Task: estimate the r2SCAN result for an O atom (bonded to 2 In and 2 Zn; 3.15 Å from the defect) at interstitial H (charge +1; as a hydroxyl; nearest metals Zn at 2.3 Å, Ga at 2.5 Å, In at 2.6 Å, Zn at 2.8 Å and In at 2.9 Å) in amorphous InGaZnO4 of low density (5.53 g/cm³) (remark: such values missed their lab check; a learned potential made the glass).
Answer: NQCC C_Q for ¹⁷O 1.65 MHz and quadrupole asymmetry parameter η 0.57